Calculated properties

## m-ZrO2, substitutional ruthenium impurity at the zirconium site, charge +2, spin 1, about C1 symmetry, nucleus: Ru with 7 O at 1.84 to 2.15 Å, part of the defect and with the most spin
PBEsol on HSE06 geometries results
remark: transition-metal guests' couplings missed their lab check; the ground state is unsure; the orbital term is left out, and may be large
isotropic ¹⁰¹Ru hyperfine coupling a: 40.0 MHz
axial ¹⁰¹Ru hyperfine coupling b (A∥ = a + 2b): -8.09 MHz

## H2 adsorbed on amorphous HfO2 with 6.7 F per nm², coverage 0.84 per nm², intact
HSE06-D3//r2SCAN+rVV10 results
remark: not checked against measurements; one small patch, and a learned potential made the glass; the surface is metastable, as it has a lower form
adsorption energy (negative if bound): -0.19 eV

## ZrO2 on Al2O3 (both amorphous), O atom (bonded to 3 Al at 1.76 to 1.90 Å; 2.8 Å from the defect's centre; 2.7 Å into the amorphous Al2O3 from the interface) at an O vacancy (charge +2; 4.2 Å into the amorphous Al2O3 from the interface) in a stack
HSE06 ΔSCF results
remark: atoms' shifts narrowly missed their lab check; one small model of the interface; includes a wider rearrangement of the stack; includes this model's interface dipole
core-level O 1s binding-energy shift (relative to the mean line inside the amorphous ZrO2 without the defect): 1.73 eV

## the reaction Al(C2H5)3* + RuCl4* → Al(C2H5)3Cl* + RuCl3* on Al/Ru-terminated RuAl(110)
optB88-vdW//rev-vdW-DF2 results
remark: the same calculation in rev-vdW-DF2 missed its lab check; close to its periodic image, so may depend on the cell's size; the path's real top is probably higher; only an estimate, as no saddle converged; further bonds break past the saddle
activation barrier from the separately adsorbed reactants: 1.80 eV

## alpha-cristobalite SiO2 (101) surface carrying 4.9 × 10¹⁴ single silanols/cm², band of the O-H stretch of weakly hydrogen-bonded OH bonded to Si (the higher in wavenumber of 2 such; 2 modes per cell) at the reacting site before the step O-H* + Si(nPr)Cl3 → O-Si(nPr)Cl2* + HCl, computational cell 1.6 nm² in area
r2SCAN+rVV10 results
mean length of the stretching bonds: 0.964 Å
Cartesian force constant between the bond's two atoms (along the bond): 48.9 eV/Å²
hydrogen-bond length from H to O: 2.55 Å

## a parallel bilayer of GaSe-type AlSe on ZrS2 in AbC AbbA stacking, sites lettered from the bottom, anions in capitals, strained to a common lattice
HSE06 on r2SCAN+rVV10 geometries results
remark: not checked against measurements
computed band gap: 1.32 eV

## unmodified NiAl (110) surface, ordered monolayer of the phosphonic acid C6H7O3P (R-PO(OH)2 → RPO3* + H2, R = phenyl)
rev-vdW-DF2 results
remark: not checked against measurements; a small difference, which magnifies errors; at one density or more, the molecules pull a cation off the surface, and may etch it
reaction energy per added molecule (on going from 3.46 to 4.33 per nm², negative if favourable): -0.3 eV

## 4H-SiC:S (P63mc, [S] = 3.0×10²¹ cm⁻³, 6.25% of C sites), periodic neutral impurity centers of 3m symmetry, hexagonal site with a first shell of 4 Si, pristine r2SCAN lattice vectors, non-SOC calculation
HSE06 on r2SCAN geometries results
remark: not checked against measurements; the structure may be peculiar to so small a cell; another form is close in energy, and other methods may prefer it; one dopant per cell can't show mixed charge states
number of free carriers per dopant in the host's bands: 0.00

## amorphous 2:3:1 indium-gallium-zinc oxide, O atom (bonded to 3 In and 1 Ga; 2.56 Å from the defect) at an O vacancy holding two H (charge 0; as two H on metals; the missing O was bonded to 1 In and 2 Ga; nearest metals Ga at 2.0 Å, In at 2.1 Å, Ga at 2.5 Å, In at 3.0 Å and Ga at 3.4 Å)
r2SCAN results
remark: such values missed their lab check; a learned potential made the glass
quadrupole coupling C_Q of ¹⁷O: -1.57 MHz
field-gradient asymmetry η: 0.06

## amorphous GaZnO_x (Ga/Zn = 1/1), O atom (bonded to 1 Ga and 3 Zn; 2.71 Å from the defect) at interstitial H (charge +1; as a hydroxyl; nearest metals Zn at 2.5 Å, Ga at 2.5 Å, Zn at 2.5 Å, Zn at 2.6 Å and Ga at 2.8 Å)
r2SCAN results
remark: not checked against measurements; a learned potential made the glass; includes a lasting rearrangement of the glass; without the cell's charged background, about 0.2 eV higher per unit of positive charge; with the core hole its sign may differ
initial-state O 1s binding-energy shift (relative to its element's mean in the defect-free film): 0.29 eV
initial-state O 1s binding-energy shift (relative to the same atom without the defect): 0.34 eV

## amorphous InZnO_x (In/Zn = 2/1), In atom (with a share of the trapped electrons; neighbours O at 2.10, 2.15 and 2.28 Å; H at 1.95 Å; nearest metal In at 2.89 Å; 1.83 Å from the defect) at an O vacancy with one H 3.3 Å away (charge -1; as H on metal; the missing O was bonded to 3 In and 1 Zn; the metals nearest to the vacant site are In at 1.8 Å, In at 1.9 Å, In at 2.0 Å, In at 3.4 Å and In at 3.5 Å)
HSE06 ΔSCF on r2SCAN geometries results
remark: not checked against measurements; a learned potential made the glass; metals trap two of the electrons, and in HSE06 such forms are almost never as stable as charge +1; without the cell's charged background, about 0.2 eV higher per unit of positive charge
core-level In 3d binding-energy shift (relative to its element's mean in the defect-free film): 0.01 eV

## amorphous In-Ga-Zn oxide (In:Ga:Zn = 5:1:3), O atom (bonded to 2 In and 2 Zn; 1.72 Å from the defect) at interstitial H (charge -1; as a hydroxyl; nearest metals In at 2.3 Å, Zn at 2.5 Å, In at 2.5 Å, In at 2.7 Å and Zn at 3.0 Å)
r2SCAN results
remark: not checked against measurements; a learned potential made the glass; metals trap two of the electrons, and in HSE06 such forms are almost never as stable as charge +1; includes a lasting rearrangement of the glass; without the cell's charged background, about 0.2 eV higher per unit of positive charge; with the core hole its sign may differ
initial-state O 1s binding-energy shift (relative to its element's mean in the defect-free film): -0.02 eV
initial-state O 1s binding-energy shift (relative to the same atom without the defect): 0.00 eV